DFT results

(2×1)-reconstructed Si(100) carrying one H on every dimer atom, etch step (*Si)2(*SiH)GeH + H2O2(g) → (*Si)(*SiH)GeH(OH) + *Si(OH) (H2O2 breaking the Ge-Si back bond; Ge in place of the reacting Si atom), 1.18 nm² cell by r²SCAN+rVV10 (remark: not checked against measurements) → adsorption energy before reaction (negative if bound) -0.31 eV, reaction energy from the separated reactants to the product -3.48 eV